compound; symmetry; case; functional; remark; result
Co5Se8; F-43m; (001) surface, 9.7 Å film; LDA; -; density of states within about 0.2 eV of the Fermi level 0.716 states/eV per atom
Zn4STe3; Cm; -; Stillinger-Weber (force field); -; volume 26.1 Å³/atom
FrHO; Cmc21; neutral O interstitial, 36-atom cell; HISS; doubtful; calculated widest gap near the Fermi level 2.842 eV
AlMoNbC; P6_3mc; titanium on the molybdenum site, 1 of 8 replaced; r²SCAN; -; "lattice constant a 3.071 Å; lattice constant c 13.62 Å; mean distance from the doped site to its 3 nearest neighbours 2.099 Å; change in volume per atom 0.148 %"
Mg3Al2SiO8; Cm; -; HSE06+BSE; -; refractive index at 589 nm with excitons 1.801
PtRh2Mg; P4/mmm; neutral platinum vacancy, 32-atom cell, μ_i = μ_i(pure element); HSE06; doubtful: it includes the strain energy of another functional's geometry; formation energy 2.98 eV
Ba2Li4As3P; Amm2; -; PET-OMAD-S (machine-learned potential); -; bulk modulus 41 GPa
ZnRh3Hf4; I4/mmm; (100) surface, d_slab = 9.2 Å; PBEsol; -; surface energy 1.70 J/m2
SnPd3NiAg; R3m; -; r²SCAN; -; "density 10.35 g/cm³; mean distance to the nearest neighbour 2.609 Å; lattice constant a 5.385 Å; lattice constant c 11.59 Å; mean distance from Ni to its 6 nearest neighbours 2.479 Å; mean distance from Pd to its 6 nearest neighbours 2.622 Å"
Sn6GeSi9; Cm; -; PBEsol; -; "lattice constant a 7.163 Å; lattice constant b 4.136 Å; lattice constant c 27.30 Å"
BiTeO3I; P2_1/c; tin on the bismuth site, 1 of 4 replaced; PBEsol; -; "net spin moment of the cell 1 μB; largest spin moment on one atom 0.449 μB"
ZnAg4Mg2Ba; R-3m; lithium on the silver site (13-fold site), 1 of 16 replaced; r2SCAN+SOC; -; density of states within about 0.4 eV of the Fermi level 0.422 states/eV per atom